hexagonal ReMo2C3 in #189; r2SCAN; computed band gap 0.0 eV
tetragonal Au2ZnSiS4 in #82; r2SCAN; computed band gap 1.0 eV
orthorhombic CuAgCaCl4 in #62; r2SCAN; computed band gap 2.0 eV
SnWO4 in Pnna; HSEsol; computed band gap 2.0 eV; vs experimental value: band gap = 1.7 eV (α, approximate)
orthorhombic perovskite barium cerate in #62; HSE06; computed band gap 4.2 eV; vs experimental value: optical gap = 3.1 eV (powder, onset of absorption edge, air-annealed, optical transmission)
cubic cadmium selenide in #211, start: HSE06; GW (G₀W₀@HSE06); computed band gap 2.2 eV; vs experimental value: CdSe (wurtzite, P63mc): band gap = 1.75 eV (300 K)
tetragonal BiBa2NaO in #123; r²SCAN+rVV10; computed band gap 0.1 eV
tetragonal Ag5Nb3 in #129; r2SCAN; computed band gap 0.0 eV
cubic calcium chloride in #225; r²SCANh; computed band gap 6.2 eV; vs experimental value: CaCl2 (Pnnm): band gap = 10.5 eV (single crystal, XPS and quantum yield)
monoclinic germanium monoxide in #14; r²SCAN+rVV10; computed band gap 1.8 eV
Mo7Si3 in Cmmm; r2SCAN; computed band gap 0.0 eV
tetragonal TaMnBa2O6 in #131; HSE06; computed band gap 0.0 eV